{"compound": "TiNbS4", "space_group": "P2/m", "method": "derived from the RPA on formation and cohesion (on PBEsol's orbitals)", "RPA formation energy per S atom [eV]": -1.85}
{"compound": "MgS2", "space_group": "No. 205", "method": "derived from the RPA on formation and cohesion (on PBEsol's orbitals)", "RPA formation energy per S atom [eV]": -1.75}
{"compound": "Zn2SiS4", "space_group": "No. 121", "method": "derived from the RPA on formation and cohesion (on PBEsol's orbitals)", "RPA formation energy per S atom [eV]": -1.57}
{"compound": "SnTe2S6", "space_group": "No. 147", "method": "derived from the RPA on formation and cohesion (on PBEsol's orbitals)", "RPA formation energy per S atom [eV]": -0.21}
{"compound": "Sn3S13", "space_group": "No. 8", "method": "derived from the RPA on formation and cohesion (on PBEsol's orbitals)", "RPA formation energy per S atom [eV]": -0.31}
{"compound": "trigonal indium sulphide", "method": "derived from the RPA on formation and cohesion (on PBEsol's orbitals)", "RPA formation energy per S atom [eV]": -1.11}